DFT results

According to SevenNet-l3i5 (machine-learned potential), TaCoCu4 (F-43m) has an isotropic aggregate V_P of 5.276 km s⁻¹, a transverse elastic wave velocity in the polycrystal of 2.080 km s⁻¹ and an elastic Debye temperature θ_D of 302.2 K. According to EAM (force field), cubic AgAu4Pd (F-43m) has an isotropic aggregate V_P of 3.387 km s⁻¹, a transverse elastic wave velocity in the polycrystal of 1.420 km s⁻¹ and an elastic Debye temperature θ_D of 184.1 K. According to PET-OMat-S (machine-learned potential), cubic AuMo2Se4 (Fd-3m) (lattice fixed to that of Cr2AuSe4) has an isotropic aggregate V_P of 3.448 km s⁻¹, a transverse elastic wave velocity in the polycrystal of 1.215 km s⁻¹ and an elastic Debye temperature θ_D of 147.6 K. At the optB88-vdW level, cubic P2Pd (Pa-3) shows an isotropic aggregate V_P of 6.641 km s⁻¹, a transverse elastic wave velocity in the polycrystal of 3.933 km s⁻¹ and an elastic Debye temperature θ_D of 511.6 K. According to PET-OMat-S (machine-learned potential), cubic BaSe3W (Pm-3m) has an isotropic aggregate V_P of 3.801 km s⁻¹, a transverse elastic wave velocity in the polycrystal of 1.863 km s⁻¹ and an elastic Debye temperature θ_D of 210.5 K. At the r2SCAN meta-GGA level, Ca2CoAu3 (C2/m) shows an isotropic aggregate V_P of 3.538 km s⁻¹, a transverse elastic wave velocity in the polycrystal of 1.760 km s⁻¹ and an elastic Debye temperature θ_D of 216.0 K. According to r2SCAN meta-GGA, TiC (P63/mmc) has an isotropic aggregate V_P of 9.734 km s⁻¹, a transverse elastic wave velocity in the polycrystal of 5.672 km s⁻¹ and an elastic Debye temperature θ_D of 848.5 K. Experiment gives TiC (Fm-3m) a longitudinal speed of sound of 10.03 km/s (298 K), a transverse speed of sound of 6.1 km/s (ceramic, 96% dense, pulse-echo ultrasonic) and a Debye temperature of 940 K (from elastic constants). According to DFT (PBEsol), tetragonal CoMnSi (I4mm) (lattice fixed to that of MnCoGe) has an isotropic aggregate V_P of 5.630 km s⁻¹, a transverse elastic wave velocity in the polycrystal of 3.126 km s⁻¹ and an elastic Debye temperature θ_D of 457.8 K. According to DFT (PBEsol), monoclinic ordered Al2Te0.5Se2.5 (C2) has an isotropic aggregate V_P of 5.064 km s⁻¹, a transverse elastic wave velocity in the polycrystal of 2.757 km s⁻¹ and an elastic Debye temperature θ_D of 329.9 K. According to SevenNet-0 (machine-learned potential), cubic AuInSb (F-43m) has an isotropic aggregate V_P of 2.340 km s⁻¹, a transverse elastic wave velocity in the polycrystal of 0.390 km s⁻¹ and an elastic Debye temperature θ_D of 44.82 K. According to PET-OMat-S (machine-learned potential), CdFeIr2 (Fm-3m) has an isotropic aggregate V_P of 4.260 km s⁻¹, a transverse elastic wave velocity in the polycrystal of 1.925 km s⁻¹ and an elastic Debye temperature θ_D of 260.2 K. According to DFT (PBEsol), hexagonal B6ScV2 (P63/mmc) has an isotropic aggregate V_P of 11.22 km s⁻¹, a transverse elastic wave velocity in the polycrystal of 7.282 km s⁻¹ and an elastic Debye temperature θ_D of 1177 K. At the PET-OMat-S (machine-learned potential) level, cubic CoMgV2 (F-43m) shows an isotropic aggregate V_P of 5.751 km s⁻¹, a transverse elastic wave velocity in the polycrystal of 2.783 km s⁻¹ and an elastic Debye temperature θ_D of 388.5 K. At the PET-MAD-S 1.6 (machine-learned potential) level, cubic Ag3HfLiTe4 (P-43m) shows an isotropic aggregate V_P of 2.714 km s⁻¹, a transverse elastic wave velocity in the polycrystal of 1.390 km s⁻¹ and an elastic Debye temperature θ_D of 148.3 K. At the PET-MAD-S 1.6 (machine-learned potential) level, cubic BPd6Zn2 (Fm-3m) (lattice fixed to that of Mg2Pd6B) shows an isotropic aggregate V_P of 4.390 km s⁻¹, a transverse elastic wave velocity in the polycrystal of 2.228 km s⁻¹ and an elastic Debye temperature θ_D of 304.1 K. At the N12 level, tetragonal CuVZn2 (P4/mmm) (remark: not the ground state) shows an isotropic aggregate V_P of 4.920 km s⁻¹, a transverse elastic wave velocity in the polycrystal of 2.671 km s⁻¹ and an elastic Debye temperature θ_D of 375.2 K. At the PET-OMat-S (machine-learned potential) level, cubic Br2Pd (Pa-3) shows an isotropic aggregate V_P of 3.272 km s⁻¹, a transverse elastic wave velocity in the polycrystal of 0.997 km s⁻¹ and an elastic Debye temperature θ_D of 118.4 K. According to SevenNet-0 (machine-learned potential), cubic AsCa2O6Sc (Fm-3m) has an isotropic aggregate V_P of 8.135 km s⁻¹, a transverse elastic wave velocity in the polycrystal of 4.216 km s⁻¹ and an elastic Debye temperature θ_D of 617.0 K. At the PET-OMat-S (machine-learned potential) level, cubic Au4BaSn (F-43m) shows an isotropic aggregate V_P of 2.634 km s⁻¹, a transverse elastic wave velocity in the polycrystal of 0.697 km s⁻¹ and an elastic Debye temperature θ_D of 82.87 K. At the DFT (PBEsol) level, MnFePdNi5 (Amm2) shows an isotropic aggregate V_P of 6.113 km s⁻¹, a transverse elastic wave velocity in the polycrystal of 3.321 km s⁻¹ and an elastic Debye temperature θ_D of 491.0 K. At the DFT (PBEsol) level, tetragonal AlIr4Mn2Tl (P4/mmm) (remark: not the ground state) shows an isotropic aggregate V_P of 4.696 km s⁻¹, a transverse elastic wave velocity in the polycrystal of 2.457 km s⁻¹ and an elastic Debye temperature θ_D of 336.5 K. According to PET-OMAD-S (machine-learned potential), cubic CuSbSn (F-43m) has an isotropic aggregate V_P of 3.333 km s⁻¹, a transverse elastic wave velocity in the polycrystal of 1.040 km s⁻¹ and an elastic Debye temperature θ_D of 124.9 K. According to MACE-MPA-0 (machine-learned potential), cubic FeMn3Ni12 (Im-3m) has an isotropic aggregate V_P of 6.247 km s⁻¹, a transverse elastic wave velocity in the polycrystal of 3.434 km s⁻¹ and an elastic Debye temperature θ_D of 506.9 K. According to r2SCAN meta-GGA, MnFe4Co2Pt (I4/mmm) has an isotropic aggregate V_P of 5.348 km s⁻¹, a transverse elastic wave velocity in the polycrystal of 2.912 km s⁻¹ and an elastic Debye temperature θ_D of 417.0 K.